Calculated properties

At the r²SCAN level, a (10-12)-oriented dhcp lanthanum metal surface in P6<sub>3</sub>/mmc (La-terminated, with 2 La beneath) shows a surface formation energy of 0.76 J/m².
According to HSE06, Cu at an interstitial site neighboring Ca on the Hf site in monoclinic hafnium(IV) oxide has a total magnetization for charge state q = +2 of 1 μ_B, a total magnetization for charge state q = +1 of 0 μ_B, a total magnetization for charge state q = 0 of 1 μ_B, a total magnetization for charge state q = -1 of 0 μ_B and a total magnetization for charge state q = -3 of 0 μ_B.
At the r²SCAN level, a (2 1 0)-oriented dicobalt germanide surface in Pnma (CoGe-terminated, with Co beneath) shows a μ<sub>loc</sub> (topmost Co atoms) of 1.98 μ_B.
At the r2SCAN+U on a learned potential's paths level, O migration by the vacancy mechanism in CoPtO2 in R-3m (path: the easiest that leads in all three directions) shows a migration energy for three-dimensional diffusion of 6.35 eV.
At the r2SCAN+U level, a neutral Ba vacancy in Ba5Co5O14 in C2 (site 4c at 0.17 0.48 0.42, Ba-rich) shows a defect formation enthalpy ΔH<sub>f</sub> of 8.50 eV.
At the r2SCAN with HSE06 band edges level, a La monovacancy in A-lanthanum sesquioxide (remark: further charges may be stable) shows a zero-phonon transition energy for electron capture by the q = +1 defect of 4.12 eV, a Franck–Condon relaxation energy on electron trapping by the +1 charge state of 3.43 eV, a mean energy of the phonons coupled to electron capture by a center of charge +1 of 43 meV, a Huang–Rhys factor (lower bound) for electron capture in the +1 charge state of 79.0 and a classical CC-diagram barrier to nonradiative electron trapping by a defect of charge +1 of 0.03 eV.
According to r2SCAN with HSE06 band edges, vanadium on the Ca site in calcium metavanadate in C2/m (optimal growth conditions for forming the defect) has a defect formation energy ΔH<sub>D</sub>,q (q = +3, E<sub>F</sub> = E<sub>V</sub>) of -5.72 eV, a defect formation energy ΔH<sub>D</sub>,q (q = +2, E<sub>F</sub> = E<sub>V</sub>) of -4.51 eV, a defect formation energy ΔH<sub>D</sub>,q (q = +1, E<sub>F</sub> = E<sub>V</sub>) of -2.42 eV, a defect formation energy ΔH<sub>D</sub>,q (q = 0, E<sub>F</sub> = E<sub>V</sub>) of 0.74 eV and a defect formation energy ΔH<sub>D</sub>,q (q = -1, E<sub>F</sub> = E<sub>V</sub>) of 4.48 eV.
At the HSE06 level, a (0 0 1)-oriented BeCdSn<sub>2</sub>As<sub>4</sub> surface in I-42m (terminated by half a layer of BeCd, with 2 As beneath, from the bulk band edges) shows an electron affinity of 4.78 eV.
At the r2SCAN+rVV10 with HSE06 band edges level, La on the Sr site in Sr<sub>2</sub>ZnP<sub>2</sub> in Cmc2<sub>1</sub> (4a (0, 0.03, 0), allowed μ<sub>i</sub> giving the lowest defect ΔH<sub>f</sub>) shows a defect formation energy E^f for a mid-gap Fermi level of 0.22 eV.
At the r²SCAN level, a (0 0 1)-oriented InNb<sub>3</sub>O<sub>9</sub> surface in P2<sub>1</sub> (terminated by 2 O, with In, O and O beneath, from the bulk band edges) shows a valence band maximum below the vacuum level of 7.68 eV.
According to r2SCAN with HSE06 band edges, Li on the Zn site in ordered ZnSe<sub>0.2</sub>S<sub>0.8</sub> in I-4m2 (lattice site 4e (0, 0, 0.4), growth environment where the defect forms most readily) has a defect formation energy ΔH<sub>D</sub>,q (q = +1, E<sub>F</sub> = E<sub>V</sub>) of 1.48 eV, a defect formation energy ΔH<sub>D</sub>,q (q = 0, E<sub>F</sub> = E<sub>V</sub>) of 1.31 eV and a defect formation energy ΔH<sub>D</sub>,q (q = -1, E<sub>F</sub> = E<sub>V</sub>) of 1.43 eV.
At the r²SCAN level, a (0 0 1)-oriented SrAu<sub>4</sub>Al<sub>8</sub>Si surface in P4mm (Au-terminated, with 2 Al, Au, 2 Al, Au and 2 Al beneath) shows a work function φ of 4.26 eV.
At the r²SCAN level, B4 Co11 Tb3(10-11) in P6/mmm, no. 191 (Co-terminated, with TbCo3B beneath and, on the other side, TbCo3B-terminated, with Co beneath) shows an average surface energy of 2.32 J/m² and an average of the principal surface stresses (mean of both faces, tension positive) of 1.1 N/m.
At the r2SCAN+rVV10 level, a (0 1 0)-oriented Au<sub>3</sub>F<sub>8</sub> surface in P2<sub>1</sub>/c (F-terminated, with Au beneath) shows a surface formation energy of 0.48 J/m².
According to r²SCAN, a (11-24)-oriented PrCuPb surface in P6<sub>3</sub>/mmc (PrCuPb-terminated, with PrCuPb beneath) has a surface formation energy of 0.97 J/m².
According to HSE06, H at an interstitial site neighboring Sb on the Ge site in argutite (germanium(IV) oxide) has an E<sub>b</sub> (positive means attraction) for Sb<sub>Ge</sub><sup>•</sup> + H<sub>i</sub><sup>•</sup> -> (Sb<sub>Ge</sub>–H<sub>i</sub>)<sup>••</sup> of -0.51 eV.